First-principles data

HSE06 gives Be2TeSe (space group No. 122) a calculated energy band gap of 2.9 eV.
r2SCAN+rVV10 predicts that NaCaSnTaN4 (space group No. 160) has a calculated energy band gap of 0.3 eV.